{"formula": "Cu", "sg": "#225", "case": "ordered substitutional alloy with Ru occupying 1/16 of the Cu sites, Cu15Ru (neutral, Im-3m), loaded in tension along [110] with the transverse and shear stresses relaxed", "xc": "RPBE", "true axial stress σt under 1% tensile strain [GPa]": 1.17, "true axial stress σt under 2.5% tensile strain [GPa]": 2.61, "true axial stress σt under 5% tensile strain [GPa]": 4.06, "true axial stress σt under 6.2% tensile strain [GPa]": 4.40, "true axial stress σt under 7.5% tensile strain [GPa]": 4.45, "true axial stress σt under 8.8% tensile strain [GPa]": 4.28}
{"formula": "ordered AlSb0.125As0.875", "sg": "#216", "case": "As-site H (H_As), ordered alloy, site 24g, 4 × Al at ⟨d⟩ = 2.47 Å, μi = μi(elemental) for every species", "xc": "HSE06", "remark": "not checked against measurements", "defect formation enthalpy with the Fermi energy at midgap [eV]": 3.33, "energetically most favorable charge state, Fermi level halfway between VBM and CBM [e]": 0.00, "defect formation energy of the +2 charge state for EF at the valence band edge [eV]": 2.10, "defect formation energy of the 0 charge state for EF at the valence band edge [eV]": 3.33, "defect formation energy of the -1 charge state for EF at the valence band edge [eV]": 4.88, "defect formation energy of the -2 charge state for EF at the valence band edge [eV]": 6.51}
{"formula": "F at the Σ5 (001) twist GB in fcc Rh", "case": "solute on the Rh site 0.5 Å away from the interface plane, boundary area of 0.72 nm² per solute atom", "xc": "r2SCAN", "remark": "this method missed its lab check", "impurity segregation energy with respect to the substitutional position in bulk Rh (negative = attractive) [eV]": -1.37}
{"formula": "non-crystalline SiO2 with 4.1 F atoms per square nanometre", "case": "etch step (*O)SiF3 + CF3(g) → *O• + SiF3(CF3)(g) (CF3• breaking the last Si-O back bond, from the Si side; once the site has reacted with 1 HF), site with one Si atom initially bonded to three F (1.56, 1.56, 1.57 Å) and one O (1.60 Å), 1.45 nm² surface cell", "xc": "transition-state theory on rev-vdW-DF2//r2SCAN+rVV10", "remark": "r2SCAN+rVV10 missed its lab check on barriers; one patch of a glass that a learned potential made; one site of one small amorphous model; semilocal DFT tends to lower or remove radicals' barriers; the products lie above the transition state; the surface is metastable, as it has a lower form", "base-10 logarithm of the forward rate per unoccupied site in s⁻¹, from the gas at 1 Torr, 25 °C": -38.1, "base-10 logarithm of the forward rate per unoccupied site in s⁻¹, from the gas at 1 Torr, 250 °C": -21.2, "base-10 logarithm of the forward rate per unoccupied site in s⁻¹, from the gas at 1 Torr, 600 °C": -11.9, "log10(k/s⁻¹) from the adsorbed state at 25 °C": -31.4, "log10(k/s⁻¹) from the adsorbed state at 250 °C": -13.0, "log10(k/s⁻¹) from the adsorbed state at 600 °C": -3.2}
{"formula": "gaseous Fe(CO)4(PMe3)", "case": "name: tetracarbonyl(trimethylphosphine)iron", "xc": "G0W0@ωB97X-D3(BJ)//ωB97X-D3(BJ)", "remark": "not checked against measurements", "ionisation energy of occupied level 7, counted from the highest, degenerate levels grouped [eV]": 14.4, "ionisation energy of occupied level 8, counted from the highest, degenerate levels grouped [eV]": 14.6, "ionisation energy of occupied level 9, counted from the highest, degenerate levels grouped [eV]": 14.9, "ionisation energy of occupied level 10, counted from the highest, degenerate levels grouped [eV]": 14.9, "ionisation energy of occupied level 11, counted from the highest, degenerate levels grouped [eV]": 15.1, "ionisation energy of occupied level 12, counted from the highest, degenerate levels grouped [eV]": 15.6}
{"formula": "amorphous InGaZnO_x (In/Ga/Zn molar ratio 2/3/1)", "case": "In atom (bonded to 5 O; 2.18 Å from the defect) at an O vacancy (charge +2; the missing O was bonded to 1 In and 2 Ga; nearest metals Ga at 2.2 Å, In at 2.2 Å, Ga at 2.8 Å, Zn at 3.0 Å and In at 3.1 Å)", "xc": "LAK on r2SCAN geometries", "remark": "such values missed their lab check, which had only other elements; a learned potential made the glass", "nuclear quadrupole interaction constant C_Q(¹¹⁵In) [MHz]": 325}
{"formula": "zinc-blende SeZn", "sg": "#216", "case": "Zn-site Ti (Ti_Zn), net spin moment: 1 μB for charge +1, 2 μB for charge 0", "xc": "HSE06", "remark": "such values missed their lab check", "free-to-bound emission linewidth at 0 K (electron capture in charge state +1) [eV]": 0.20, "PL FWHM (0 K, hole capture, initial charge 0) [eV]": 0.20}
{"formula": "hydroxylated bixbyite Y2O3(111), with 3.1 bridging OH per nm²", "case": "etch step *Y + *OH + HF(g) + H2O(g) → *Y-F + H2O(g) + H2O(g) (HF turning OH into H2O, with H2O as the proton's relay), lateral cell area of 1.94 nm²", "xc": "transition-state theory on r2SCAN+rVV10", "remark": "not checked against measurements; a lower path may exist; the products lie above the transition state", "log10(k/s⁻¹) from the adsorbed state at 25 °C": 7.0, "log10(k/s⁻¹) from the adsorbed state at 250 °C": 9.4, "log10(k/s⁻¹) from the adsorbed state at 600 °C": 10.7}
{"formula": "AlOs", "sg": "#221", "case": "one P atom captured by the Al monovacancy, P coordinated by 8 Os and 6 Al", "xc": "PBEsol on rescaled r2SCAN geometries", "remark": "not checked against measurements; the lone vacancy reconstructs, with one Os atom moved from its own site to a site of Al", "interstitial P–vacancy binding energy without zero-point correction (positive = attractive) [eV]": 6.65, "Eb(P–vacancy) for interstitial P (positive = bound, incl. r²SCAN ZPE) [eV]": 6.70}
{"formula": "a shorted capacitor of polar (Pca21) Hf0.5Zr0.5O2 (001) between Mo(110) electrodes", "case": "8 cation planes thick, ordered alloy, bcc Mo strained to fit the film, abrupt single-domain model, polarization counted from cubic fluorite, with Ru in place of the metal of the electrode's first plane at its top interface, polarized toward the top interface", "xc": "HSE06 band edges on the r2SCAN+rVV10 line-up", "remark": "this method missed its lab check; an electrode reconstructed", "electron barrier height for polarization directed away from the interface [eV]": 2.15, "Schottky barrier for electrons ΦBn (P toward the contact) [eV]": 3.01, "hole barrier Φh at the interface with negative bound polarization charge [eV]": 3.64, "p-type Schottky barrier with polarisation pointing towards the interface [eV]": 2.78}
{"formula": "nitrided SiO2/4H-SiC (polar faces)", "case": "C atom (bonded to 2 H at 1.09 Å and 2 Si at 1.93 to 1.97 Å; bonded to the added H; 1.3 Å into the amorphous SiO2 from the interface at the Si face (0001) of 4H-SiC) at interstitial H (charge 0; spin moment 1 μB; 1.5 Å into the amorphous SiO2 from the interface at the Si face (0001) of 4H-SiC) in a stack", "xc": "HSE06", "remark": "one small model of the interface; includes a wider rearrangement of the stack; atoms move off their sites", "IAO partial charge on C in the ground state [e]": -0.90}
{"formula": "non-polar orthorhombic (Pbcn) HfO2 with Sn on 6.25% of the cation sites", "case": "clamped to the polar phase's (001) plane at +2% biaxial strain, in its own lowest orientation, one quasi-random Hf30Sn2O64 cell", "xc": "r2SCAN+rVV10", "mean net Bader charge of Sn [e]": 2.59, "mean net Bader charge of Hf [e]": 2.75, "mean net Bader charge of O [e]": -1.37}